First-principles data

a single Ta adatom at an A step (with a square microfacet) of Ir(111) | r2SCAN+rVV10 (remark: this method missed its lab check on barriers) | hopping barrier on the upper terrace 0.576 eV | hopping barrier along the step's foot 1.022 eV | barrier for descending the step by a hop, from its upper edge 1.269 eV | Ehrlich-Schwoebel barrier by a hop (descent saddle less terrace saddle) 0.741 eV | barrier for descending the step by exchange, from its upper edge 0.619 eV | Ehrlich-Schwoebel barrier by exchange (descent saddle less terrace saddle) 0.091 eV